bond-order (force field) gives CdZnTe2 (R3m, #160) a lowest optical phonon at the zone centre (negative if imaginary) of 62.13 cm⁻¹.
PBE predicts that Mg4SSe3 (Cm, #8) (Cm site ordering, fraction of unlike pairs = 46%) (remark: doubtful: it includes the strain energy of another functional's geometry) has a formation energy of -1.27 eV per atom.